Calculated properties

Q: What does LAK + Boltzmann transport with a constant mean free path give for yttrium nickel silicide (YNi4Si) in Cmmm, orthorhombic (geometry optimized at the r²SCAN level, axis convention c < a < b) (remark: not checked against measurements)?
A: The orbital magnetoresistance with the field perpendicular to the current (three-axis average, field × mean free path = 100 T nm) is 1.6 %, the orbital magnetoresistance with the field perpendicular to the current (three-axis average, field × mean free path = 1000 T nm) is 45 %, the orbital LMR at B × MFP = 100 T nm (mean of three axes) is 0.89 % and the orbital LMR at B × MFP = 1000 T nm (mean of three axes) is 23 %.

Q: What does LAK + Boltzmann transport with a constant mean free path give for LaNiP in P63/mmc (r2SCAN structure) (remark: not checked against measurements)?
A: The orbital magnetoresistance with the field perpendicular to the current (three-axis average, field × mean free path = 100 T nm) is 1.3 %, the orbital magnetoresistance with the field perpendicular to the current (three-axis average, field × mean free path = 1000 T nm) is 43 %, the orbital LMR at B × MFP = 100 T nm (mean of three axes) is 0.16 % and the orbital LMR at B × MFP = 1000 T nm (mean of three axes) is 2.4 %.

Task: estimate the PBEsol + Boltzmann transport with a constant mean free path result for lanthanum nickel silicide (LaNi2Si2) in I4/mmm, tetragonal (r²SCAN geometry) (remark: not checked against measurements).
Answer: orbital magnetoresistance with the field perpendicular to the current (three-axis average, field × mean free path = 100 T nm) 1.1 %, orbital magnetoresistance with the field perpendicular to the current (three-axis average, field × mean free path = 1000 T nm) 20 %, orbital LMR at B × MFP = 100 T nm (mean of three axes) 0.41 % and orbital LMR at B × MFP = 1000 T nm (mean of three axes) 7.9 %

Q: What does LAK + Boltzmann transport with a constant mean free path give for Zr5Sb3As in P63/mcm (r2SCAN structure) (remark: not checked against measurements)?
A: The orbital magnetoresistance with the field perpendicular to the current (three-axis average, field × mean free path = 100 T nm) is 4.6 %, the orbital magnetoresistance with the field perpendicular to the current (three-axis average, field × mean free path = 1000 T nm) is 98 %, the orbital LMR at B × MFP = 100 T nm (mean of three axes) is 2.8 % and the orbital LMR at B × MFP = 1000 T nm (mean of three axes) is 34 %.

Q: What does r²SCAN + Boltzmann transport with a constant mean free path give for titanium iridium germanide (TiIrGe) in Pnma, orthorhombic (crystal structure from r2SCAN, cell edges b, a, c in order of increasing length) (remark: not checked against measurements)?
A: The orbital magnetoresistance with the field perpendicular to the current (three-axis average, field × mean free path = 100 T nm) is 0.96 %, the orbital magnetoresistance with the field perpendicular to the current (three-axis average, field × mean free path = 1000 T nm) is 34 %, the orbital LMR at B × MFP = 100 T nm (mean of three axes) is 0.67 % and the orbital LMR at B × MFP = 1000 T nm (mean of three axes) is 18 %.

Q: What does PBEsol + Boltzmann transport with a constant mean free path give for zirconium aluminum carbide (Zr5Al3C) in P6_3/mcm, hexagonal (r²SCAN geometry) (remark: not checked against measurements)?
A: The orbital magnetoresistance with the field perpendicular to the current (three-axis average, field × mean free path = 100 T nm) is 4.1 %, the orbital magnetoresistance with the field perpendicular to the current (three-axis average, field × mean free path = 1000 T nm) is 75 %, the orbital LMR at B × MFP = 100 T nm (mean of three axes) is 2.7 % and the orbital LMR at B × MFP = 1000 T nm (mean of three axes) is 41 %.

Q: What does r²SCAN with spin–orbit coupling + Boltzmann transport with a constant mean free path give for Sr2Au6Zn3 intermetallic in R-3c, rhombohedral (r²SCAN geometry) (remark: not checked against measurements)?
A: The orbital magnetoresistance with the field perpendicular to the current (three-axis average, field × mean free path = 100 T nm) is 5.6 %, the orbital magnetoresistance with the field perpendicular to the current (three-axis average, field × mean free path = 1000 T nm) is 110 %, the orbital LMR at B × MFP = 100 T nm (mean of three axes) is 3.2 % and the orbital LMR at B × MFP = 1000 T nm (mean of three axes) is 49 %.

Q: What does HSE06 + Boltzmann transport with a constant mean free path give for BaRh2Ge2 in I4/mmm (r2SCAN structure) (remark: not checked against measurements)?
A: The orbital magnetoresistance with the field perpendicular to the current (three-axis average, field × mean free path = 100 T nm) is 0.53 %, the orbital magnetoresistance with the field perpendicular to the current (three-axis average, field × mean free path = 1000 T nm) is 16 %, the orbital LMR at B × MFP = 100 T nm (mean of three axes) is 0.15 % and the orbital LMR at B × MFP = 1000 T nm (mean of three axes) is 4.7 %.

Q: What does LAK + Boltzmann transport with a constant mean free path give for barium antimonide (BaSb3) in C2/m, monoclinic (r²SCAN geometry, cell setting with c < b < a) (remark: not checked against measurements; without dispersion, so weakly bound layers or chains may lie too far apart; its Fermi surface is small, so slight doping could change this greatly)?
A: The orbital magnetoresistance with the field perpendicular to the current (three-axis average, field × mean free path = 100 T nm) is 3.0 %, the orbital magnetoresistance with the field perpendicular to the current (three-axis average, field × mean free path = 1000 T nm) is 110 %, the orbital LMR at B × MFP = 100 T nm (mean of three axes) is 1.3 % and the orbital LMR at B × MFP = 1000 T nm (mean of three axes) is 12 %.

Task: estimate the HSE06 + Boltzmann transport with a constant mean free path result for PdGa5 intermetallic in I4/mcm, tetragonal (r²SCAN geometry) (remark: not checked against measurements).
Answer: orbital magnetoresistance with the field perpendicular to the current (three-axis average, field × mean free path = 100 T nm) 4.4 %, orbital magnetoresistance with the field perpendicular to the current (three-axis average, field × mean free path = 1000 T nm) 120 %, orbital LMR at B × MFP = 100 T nm (mean of three axes) 1.9 % and orbital LMR at B × MFP = 1000 T nm (mean of three axes) 28 %

Task: estimate the r²SCAN with spin–orbit coupling + Boltzmann transport with a constant mean free path result for Zr2SnC MAX phase in P63/mmc (r2SCAN structure) (remark: not checked against measurements).
Answer: orbital magnetoresistance with the field perpendicular to the current (three-axis average, field × mean free path = 100 T nm) 1.9 %, orbital magnetoresistance with the field perpendicular to the current (three-axis average, field × mean free path = 1000 T nm) 46 %, orbital LMR at B × MFP = 100 T nm (mean of three axes) 0.29 % and orbital LMR at B × MFP = 1000 T nm (mean of three axes) 6.2 %

Q: What does LAK + Boltzmann transport with a constant mean free path give for Au2Ga intermetallic in Cmc2_1, orthorhombic (DFT-r2SCAN optimised structure, a_0 < c_0 < b_0) (remark: not checked against measurements)?
A: The orbital magnetoresistance with the field perpendicular to the current (three-axis average, field × mean free path = 100 T nm) is 4.0 %, the orbital magnetoresistance with the field perpendicular to the current (three-axis average, field × mean free path = 1000 T nm) is 97 %, the orbital LMR at B × MFP = 100 T nm (mean of three axes) is 2.0 % and the orbital LMR at B × MFP = 1000 T nm (mean of three axes) is 34 %.

Q: What does r²SCAN with spin–orbit coupling + Boltzmann transport with a constant mean free path give for V3GeC in Cmcm (r2SCAN structure, axes a < c < b) (remark: not checked against measurements)?
A: The orbital magnetoresistance with the field perpendicular to the current (three-axis average, field × mean free path = 100 T nm) is 2.5 %, the orbital magnetoresistance with the field perpendicular to the current (three-axis average, field × mean free path = 1000 T nm) is 53 %, the orbital LMR at B × MFP = 100 T nm (mean of three axes) is 0.79 % and the orbital LMR at B × MFP = 1000 T nm (mean of three axes) is 15 %.

Task: estimate the PBEsol + Boltzmann transport with a constant mean free path result for SrPdIn in Pnma (r2SCAN structure, axes b < a < c) (remark: not checked against measurements).
Answer: orbital magnetoresistance with the field perpendicular to the current (three-axis average, field × mean free path = 100 T nm) 3.2 %, orbital magnetoresistance with the field perpendicular to the current (three-axis average, field × mean free path = 1000 T nm) 77 %, orbital LMR at B × MFP = 100 T nm (mean of three axes) 1.7 % and orbital LMR at B × MFP = 1000 T nm (mean of three axes) 28 %

Q: What does r²SCAN + Boltzmann transport with a constant mean free path give for ScNiGa2 in Cmcm (r2SCAN structure, axes a < c < b) (remark: not checked against measurements)?
A: The orbital magnetoresistance with the field perpendicular to the current (three-axis average, field × mean free path = 100 T nm) is 1.2 %, the orbital magnetoresistance with the field perpendicular to the current (three-axis average, field × mean free path = 1000 T nm) is 26 %, the orbital LMR at B × MFP = 100 T nm (mean of three axes) is 0.34 % and the orbital LMR at B × MFP = 1000 T nm (mean of three axes) is 8.3 %.

Task: estimate the r²SCAN + Boltzmann transport with a constant mean free path result for calcium thallium nitride (Ca3TlN) in Pm-3m, cubic (r²SCAN geometry) (remark: not checked against measurements).
Answer: orbital magnetoresistance with the field perpendicular to the current (three-axis average, field × mean free path = 100 T nm) 1.0 %, orbital magnetoresistance with the field perpendicular to the current (three-axis average, field × mean free path = 1000 T nm) 25 %, orbital LMR at B × MFP = 100 T nm (mean of three axes) 0.058 % and orbital LMR at B × MFP = 1000 T nm (mean of three axes) 1.3 %

Q: What does LAK + Boltzmann transport with a constant mean free path give for Cu2Al3 intermetallic in P-3m1, trigonal (r²SCAN geometry) (remark: not checked against measurements)?
A: The orbital magnetoresistance with the field perpendicular to the current (three-axis average, field × mean free path = 100 T nm) is 0.89 %, the orbital magnetoresistance with the field perpendicular to the current (three-axis average, field × mean free path = 1000 T nm) is 27 %, the orbital LMR at B × MFP = 100 T nm (mean of three axes) is 0.48 % and the orbital LMR at B × MFP = 1000 T nm (mean of three axes) is 16 %.

Q: What does PBEsol + Boltzmann transport with a constant mean free path give for NiAs-type IrSn (r²SCAN geometry) (remark: not checked against measurements)?
A: The orbital magnetoresistance with the field perpendicular to the current (three-axis average, field × mean free path = 100 T nm) is 1.2 %, the orbital magnetoresistance with the field perpendicular to the current (three-axis average, field × mean free path = 1000 T nm) is 26 %, the orbital LMR at B × MFP = 100 T nm (mean of three axes) is 0.58 % and the orbital LMR at B × MFP = 1000 T nm (mean of three axes) is 10 %.

Q: What does r²SCAN with spin–orbit coupling + Boltzmann transport with a constant mean free path give for YRh2 intermetallic in Fd-3m, cubic (r²SCAN geometry) (remark: not checked against measurements)?
A: The orbital magnetoresistance with the field perpendicular to the current (three-axis average, field × mean free path = 100 T nm) is 2.1 %, the orbital magnetoresistance with the field perpendicular to the current (three-axis average, field × mean free path = 1000 T nm) is 60 %, the orbital LMR at B × MFP = 100 T nm (mean of three axes) is 0.66 % and the orbital LMR at B × MFP = 1000 T nm (mean of three axes) is 13 %.

Q: What does PBEsol + Boltzmann transport with a constant mean free path give for Pd7Ga3 intermetallic in C2/m, monoclinic (r2SCAN-relaxed structure, b < c < a) (remark: not checked against measurements)?
A: The orbital magnetoresistance with the field perpendicular to the current (three-axis average, field × mean free path = 100 T nm) is 2.5 %, the orbital magnetoresistance with the field perpendicular to the current (three-axis average, field × mean free path = 1000 T nm) is 57 %, the orbital LMR at B × MFP = 100 T nm (mean of three axes) is 1.3 % and the orbital LMR at B × MFP = 1000 T nm (mean of three axes) is 29 %.

Q: What does PBEsol + Boltzmann transport with a constant mean free path give for LaNiBN in P4/nmm, tetragonal (r²SCAN geometry) (remark: not checked against measurements)?
A: The orbital magnetoresistance with the field perpendicular to the current (three-axis average, field × mean free path = 100 T nm) is 1.7 %, the orbital magnetoresistance with the field perpendicular to the current (three-axis average, field × mean free path = 1000 T nm) is 36 %, the orbital LMR at B × MFP = 100 T nm (mean of three axes) is 0.76 % and the orbital LMR at B × MFP = 1000 T nm (mean of three axes) is 15 %.

Q: What does r²SCAN with spin–orbit coupling + Boltzmann transport with a constant mean free path give for Mn5Si3-type Y5Si3 (r²SCAN geometry) (remark: not checked against measurements)?
A: The orbital magnetoresistance with the field perpendicular to the current (three-axis average, field × mean free path = 100 T nm) is 2.1 %, the orbital magnetoresistance with the field perpendicular to the current (three-axis average, field × mean free path = 1000 T nm) is 37 %, the orbital LMR at B × MFP = 100 T nm (mean of three axes) is 0.72 % and the orbital LMR at B × MFP = 1000 T nm (mean of three axes) is 9.9 %.

Task: estimate the LAK + Boltzmann transport with a constant mean free path result for tantalum boride (Ta5B6) in Cmmm, orthorhombic (DFT-r2SCAN optimised structure, a_0 < c_0 < b_0) (remark: not checked against measurements).
Answer: orbital magnetoresistance with the field perpendicular to the current (three-axis average, field × mean free path = 100 T nm) 2.0 %, orbital magnetoresistance with the field perpendicular to the current (three-axis average, field × mean free path = 1000 T nm) 52 %, orbital LMR at B × MFP = 100 T nm (mean of three axes) 0.71 % and orbital LMR at B × MFP = 1000 T nm (mean of three axes) 14 %

Task: estimate the r²SCAN with spin–orbit coupling + Boltzmann transport with a constant mean free path result for palladium mercury selenide (Pd5HgSe) in P4/mmm, tetragonal (r²SCAN geometry) (remark: not checked against measurements).
Answer: orbital magnetoresistance with the field perpendicular to the current (three-axis average, field × mean free path = 100 T nm) 2.3 %, orbital magnetoresistance with the field perpendicular to the current (three-axis average, field × mean free path = 1000 T nm) 49 %, orbital LMR at B × MFP = 100 T nm (mean of three axes) 0.54 % and orbital LMR at B × MFP = 1000 T nm (mean of three axes) 16 %